Simulation summary

formula, space group, system, functional, lowest q = 0 optical phonon frequency ν_opt (minus sign if imaginary) [1/cm]
LaRhSi₃, "I4mm, #107", under +2.4% shear between [100] and [001], PET-MAD-S 1.6 (machine-learned potential), 113.1
Li₂PbSn, "P4/mmm, #123", uniaxial [110] strain of -3%, PBE, 20.00